Calculated properties

trigonal HfTi2W3N6 [P3m1, trigonal], -2% equibiaxial strain in (0001) by vdW-DF => N(E) within ~0.4 eV of E_F 0.357 states/eV per atom
tetragonal AgCo2Ni [P4mm, tetragonal], lattice parameters set to FeCo2Ni values by WC => calculated band-gap energy 0.00 eV